First-principles data

Crystal; System; Theory; Remark; Result
α-cristobalite SiO2(101) with 4.9 single silanols per nm²; "reaction Zn-O-H* + SiH3(NiPr2) → Zn-O-SiH3* + HNiPr2 (next cycle's ligand exchange; following O-H* + ZnMe2 → O-ZnMe* + CH4 and then O-ZnMe* + H2O → O-Zn(OH)* + CH4; the grafted Zn is bonded to one O and one OH of the surface), 1.63 nm² cell"; r2SCAN+rVV10; "this method missed its lab check on barriers; a barrierless path may exist; a lower path may exist; the reference surface relaxed to a lower form"; "reaction barrier with respect to the adsorbed initial state 0.50 eV; energy of the transition state with respect to the infinitely separated reactants -0.30 eV; ΔE‡_rev (adsorbed products → TS) 0.78 eV; overall activation energy (maximum energy increase from any state to any later state, including desorption) 0.51 eV"
amorphous Al2O3 (7.2 F nm⁻²); ligand transfer F* + GaCl3 → Cl* + GaFCl2, which hands Cl to a top Al atom (originally bonded to 2 O and 2 F), surface unit cell of 1.11 nm²; ωB97M-V//r2SCAN+rVV10; "r2SCAN+rVV10 missed its lab check on barriers; a higher saddle may lie on the way; a lower path may exist; one patch of a glass that a learned potential made; the surface is metastable, as it has a lower form"; "energy barrier from the adsorbed state 1.04 eV; ETS relative to the separated reactants -0.48 eV; barrier for the reverse step, starting from the adsorbed products 0.01 eV; overall energy barrier, desorption included (largest energy rise from any state to any later state) 2.09 eV"
β-Si3N4(0001) surface with 6.0 Si-H and 6.0 NH groups per nm²; etch step (*N)2(*NH)SiH + HF(g) + NH3(g) → (*N)(*NH)SiHF + *NH + NH3(g) (HF breaking the Si-N back bond (to *N), with NH3 as the proton's relay), 1.50 nm² supercell; HSE06-D3(BJ)//r2SCAN+rVV10 with a CCSD(T) cluster correction; r2SCAN+rVV10 missed its lab check on barriers; "activation energy Ea with respect to the adsorbed reactant state 1.22 eV; ETS (relative to separated reactants) 0.26 eV; ΔE‡_rev (adsorbed products → TS) 0.49 eV"
AlN (10-10) facet with one Al–NH2 bond per top Al and one N–H bond per top N; "reaction N-AlH2(NMe3)* + NH3 → N-AlH(NH2)(NMe3)* + H2 (co-reactant's ligand exchange; following N-H* + AlH3(NMe3) → N-AlH2(NMe3)* + H2; the grafted Al is bonded to one N and two NH2 of the surface), 0.93 nm² surface cell"; HSE06-D3(BJ)//r2SCAN+rVV10; r2SCAN+rVV10 missed its lab check on barriers; "reaction barrier with respect to the adsorbed initial state 0.73 eV; energy of the transition state with respect to the infinitely separated reactants 0.26 eV; ΔE‡_rev (adsorbed products → TS) 0.97 eV; overall activation energy (maximum energy increase from any state to any later state, including desorption) 0.73 eV"
amorphous hydrogenated silicon with 10 at.% hydrogen content (simulated as H12Si108); reaction Si-H + HCl → Si-Cl + H2 of one molecule with one Si-H bond, reacting bond 1.49 Å long, chosen for a low transition-state energy, attacked atom Si bonded to H (1.49 Å) and three Si (2.40, 2.44, 2.47 Å), leaving atom H bonded to 1 Si; r2SCAN+rVV10; "barely checked against measurements; a learned potential made the glass; other bonds change too; probably about 0.2 eV too low, to judge by coupled cluster on molecules; the highest of 2 saddles; a higher saddle may lie on the way"; energy barrier relative to the most stable pre-reaction complex at the bond 1.02 eV
otherwise clean mixed-dimer GaP(001)-(2×4) surface; "reaction AsH3(g) + CH3* → AsH2* + CH4(g) (exchange with a surface group; the molecule's H atom bonds to the surface group's C atom, and the rest of the molecule stays on the surface) at a surface Ga atom, neighbouring P capped by H, 2.36 nm² simulation cell"; r2SCAN+rVV10; "not checked against measurements; the barrier may be largely the molecule's release from another site"; "energy barrier measured from the adsorbed state 1.68 eV; TS energy vs. separated reactants 1.12 eV; ΔE‡_rev (adsorbed products) 1.84 eV"
(100) germanium with a 2×1 dimer reconstruction and every dimer atom singly Br-terminated; etch step (*Ge)2(*GeBr)GeBr + HCl(g) → (*Ge)2GeBrCl + *GeHBr (HCl breaking the Ge-Ge dimer bond), 1.28 nm² supercell; HSE06-D3(BJ)//r2SCAN+rVV10; r2SCAN+rVV10 missed its lab check on barriers; "activation energy Ea with respect to the adsorbed reactant state 1.98 eV; ETS (relative to separated reactants) 1.78 eV; backward barrier 1.29 eV"
(OH + H)/Si0.5Ge0.5(100) (one Si–OH and one Ge–H per dimer, alternate sides of the row); etch step (*GeH)(*Si)2Si(OH) + H2O(g) + H2O(g) → (*Si)2Si(OH)2 + *GeH2 + H2O(g) (H2O breaking the Si-Ge dimer bond, with a second H2O as the proton's relay), initial coordination shell of Si: O at 1.66 Å, two Si at 2.35 and 2.36 Å, Ge at 2.47 Å, rupture of the 2.47 Å bond, supercell area 1.22 nm²; HSE06-D3(BJ)//r2SCAN+rVV10; "r2SCAN+rVV10 missed its lab check on barriers; one random arrangement of the alloy"; "activation energy Ea with respect to the adsorbed reactant state 1.21 eV; ETS (relative to separated reactants) -0.05 eV; ΔE‡_rev (adsorbed products → TS) 1.21 eV"
H:Si(100)-2×1 with both atoms of every dimer singly terminated; reaction Si-H* + W(NtBu)2(NMe2)2 → Si-NMe2* + WH(NtBu)2(NMe2) (ligand's swap with surface hydrogen), 1.18 nm² surface cell; HSE06-D3(BJ)//r2SCAN+rVV10; not checked against measurements; "reaction barrier with respect to the adsorbed initial state 0.94 eV; energy of the transition state with respect to the infinitely separated reactants 0.01 eV; ΔE‡_rev (adsorbed products → TS) 0.72 eV; overall activation energy (maximum energy increase from any state to any later state, including desorption) 1.00 eV"
clean GaAs (110) facet; "reaction Sb(CH3)3(g) → Sb(CH3)2* + CH3* (dissociative adsorption; Sb(CH3)2 goes to the As atom and CH3 to the Ga atom) at two top atoms that face each other across a trough (bare Ga and bare As), surface cell area 1.35 nm²"; r2SCAN+rVV10; "this method missed its lab check on barriers; a higher saddle may lie on the way"; "energy barrier measured from the adsorbed state 1.48 eV; TS energy vs. separated reactants 0.34 eV; reverse activation barrier Ea(rev) 1.08 eV"
OH-terminated amorphous Ta2O5 (4.7 OH/nm²); "reaction O-Hf(NMe2)3* + H2O → O-Hf(NMe2)2(OH)* + HNMe2 (co-reactant's ligand exchange; following O-H* + Hf(NMe2)4 → O-Hf(NMe2)3* + HNMe2; the grafted Hf is bonded to one O and one OH of the surface), surface cell area 1.27 nm²"; ωB97M-V//r2SCAN+rVV10; "r2SCAN+rVV10 missed its lab check on barriers; a barrierless path may exist; a lower path may exist; one patch of a glass that a learned potential made; the starting surface has a lower form"; "energy barrier measured from the adsorbed state 0.07 eV; TS energy vs. separated reactants -0.59 eV"
monoclinic ZrO2(001) bearing 7.5 bridging OH per nm² (hydroxylated); reaction O-H* + InMe3 → O-InMe2* + CH4 (first ligand exchange), 1.07 nm² surface cell; r2SCAN+rVV10; this method missed its lab check on barriers; "reaction barrier with respect to the adsorbed initial state 0.52 eV; energy of the transition state with respect to the infinitely separated reactants -0.65 eV; ΔE‡_rev (adsorbed products → TS) 1.68 eV; overall activation energy (maximum energy increase from any state to any later state, including desorption) 0.52 eV"
bare In0.5Ga0.5As(110); "etch step *InCl + HCl(g) → *InCl-Cl + H (on 1 As) (HCl splitting its H-Cl bond; once the site has reacted with 1 HCl), 1.46 nm² cell"; r2SCAN+rVV10; "not checked against measurements; a higher saddle may lie on the way; the alloy is an ordered stand-in; the saddle covers only a later part of the step"; "activation energy Ea with respect to the adsorbed reactant state 0.22 eV; ETS (relative to separated reactants) -0.44 eV"
glassy InGaZnO4; reaction Ga-O + NH3 → Ga-NH2 + H-O of one molecule with one Ga-O bond, for one 1.91 Å Ga–O bond chosen for a low-energy transition state, attacked Ga bonded to 5 O, leaving O bonded to 2 Ga and 1 In at 104° and 105° to that bond; PBE0-D3(BJ) on r2SCAN+rVV10 geometries; "barely checked against measurements; a learned potential made the glass; other bonds change too; probably about 0.2 eV too low, to judge by coupled cluster on molecules; the search is unsure in glasses with a metal; includes the molecule's move from another atom, where it may react more easily"; energy barrier relative to the most stable pre-reaction complex at the bond 1.10 eV
H-passivated InN(0001); "reaction Ga(CH3)3(g) + H* → Ga(CH3)2* + CH4(g) (exchange with a surface group; the molecule's C atom bonds to the surface group's H atom, and the rest of the molecule stays on the surface) at a surface In atom, H coverage of 3/4 monolayer, surface supercell of 1.30 nm²"; HSE06-D3(BJ)//r2SCAN+rVV10; "not checked against measurements; the barrier may be largely the molecule's release from another site"; "energy barrier measured from the adsorbed state 1.27 eV; TS energy vs. separated reactants 0.11 eV; ΔE‡_rev (adsorbed products) 1.94 eV"
hydroxylated anatase TiO2(001), OH_t density = 4.7 nm⁻² (t = terminal); reaction OH* + H2O2 → OOH* + H2O (surface group's replacement), surface cell area 1.28 nm²; r2SCAN+rVV10; "not checked against measurements; a higher saddle may lie on the way"; "energy barrier measured from the adsorbed state 0.57 eV; TS energy vs. separated reactants -0.32 eV; ΔE‡_rev (adsorbed products) 0.46 eV; overall activation energy, largest rise from any state to a later one, with desorption included 0.83 eV"
amorphous SiBCN network in which 8% of the atoms are hydrogen (simulation cell Si28B24N54C8H10); reaction Si-N + HBr → Si-Br + H-N of one molecule with one Si-N bond, for the bond that gave the lowest TS in the search; r2SCAN+rVV10; "barely checked against measurements; the glass is a bond-switching model; this glass's gap and easiest reactions may be those of defects; probably about 0.2 eV too low, to judge by coupled cluster on molecules; the molecule may have easier ways to react; the attacked bond doesn't fully break"; energy barrier relative to the most stable pre-reaction complex at the bond 0.17 eV
β-ZrF4(100); ligand transfer F* + CH3OH → OCH3* + HF, which hands OCH3 to a top Zr atom (originally bonded to 6 F), 1.54 nm² cell; r2SCAN+rVV10; "this method missed its lab check on barriers; the saddle may be that of another motion"; "energy barrier from the adsorbed state 1.23 eV; ETS relative to the separated reactants -0.33 eV; barrier for the reverse step, starting from the adsorbed products 0.15 eV; overall energy barrier, desorption included (largest energy rise from any state to any later state) 1.51 eV"